Simulation summary

crystal; space group; system; method; remark; energy of substitution [eV]
trigonal Hf₃SSe₅; No. 156; Hf-site Ti (site 1 of 3), on 1 of 12 sublattice sites; PET-OMAD-S+D3(BJ) (machine-learned potential); -; 0.86
cubic Ir₃In; No. 221; In-site Cd, on 1 of 8 sublattice sites; r²SCAN; -; 0.90
Si6Ge5Sn; P3m1; Mn substituting for Si (site 4 of 6), 1 in 18; PET-OMat-S (machine-learned potential); -; 1.47
orthorhombic Mg₂ZnS₃; No. 71; Zn-site Ag, on 1 of 5 sublattice sites; revPBE+D3; doubtful: it includes the strain energy of another functional's geometry; 1.25
Sc3InN4; P4/mmm; O substituting for N (next to 1 In and 5 Sc), 1 in 16; SevenNet-l3i5 (machine-learned potential); -; -2.87
orthorhombic Mg₅ZnO₆; No. 65; Mg-site Cu (site 3 of 3), on 1 of 20 sublattice sites; GGA-PBEsol; -; 5.10
rhombohedral Sc₂InAlO₆; No. 146; Al-site Pb, on 1 of 4 sublattice sites; GGA-PBEsol; -; 6.53
trigonal K₃ClI₂; No. 164; I-site Te, on 1 of 8 sublattice sites; GGA-PBEsol; -; 2.78
ZrTiS2Se2; P3m1; Br substituting for S (next to 3 Ti), 1 in 8; optB88-vdW; doubtful: it includes the strain energy of another functional's geometry; -0.24
Hf2Zr2CN3; R-3m; Sn substituting for Zr, 1 in 8; rev-vdW-DF2; doubtful: it includes the strain energy of another functional's geometry; 6.77
rhombohedral ZrTiC₂; No. 166; Ti-site Hf, on 1 of 7 sublattice sites; GGA-PBEsol; -; -0.18
trigonal GST147; -; Sb-site Pb (site 2 of 2), on 1 of 12 sublattice sites; LDA; doubtful: it includes the strain energy of another functional's geometry; -0.34
Mg2CdZn3O6; Cm; Y substituting for Mg (site 2 of 2), 1 in 6; r²SCAN; -; -0.90
Al2AsP; P-4m2; Se substituting for P, 1 in 8; TPSS; doubtful: it includes the strain energy of another functional's geometry; 0.70
HfZrC; Pmn21; Ti substituting for Hf, 1 in 8; LDA; -; 0.17
rhombohedral Hf₄C₃N; No. 166; C-site Cl (site 2 of 2), on 1 of 12 sublattice sites; rSCAN; doubtful: it includes the strain energy of another functional's geometry; 2.03
tetragonal FeNi₂; No. 139; Fe-site Cr, on 1 of 9 sublattice sites; GGA-PBE; doubtful; 0.22
monoclinic Ba₂ZnSb₂; No. 15; Zn-site Hg, on 1 of 6 sublattice sites; GGA-PBEsol; -; 0.23
Ti2CrN3; P-3m1; Nb substituting for Cr, 1 in 4; r²SCAN; doubtful: it includes the strain energy of another functional's geometry; -0.87
monoclinic PtPdGeSi; No. 11; Ge-site Bi, on 1 of 8 sublattice sites; PET-MAD-S 1.6 (machine-learned potential); -; 1.09
omeiite (OsAs₂); No. 58; As-site Sb, on 1 of 16 sublattice sites; GGA-PBEsol; -; 0.64
cubic Li₂PdIn; No. 216; In-site Ga, on 1 of 8 sublattice sites; vdW-DF-C09; doubtful: it includes the strain energy of another functional's geometry; -0.17
cubic SrCaOsH₆; No. 216; Os-site Ru, on 1 of 4 sublattice sites; MACE-MPA-0 (machine-learned potential); -; -0.15
WSSe; P-6m2; Br substituting for Se, 1 in 8; PET-OMat-S+D3(BJ) (machine-learned potential); -; 0.70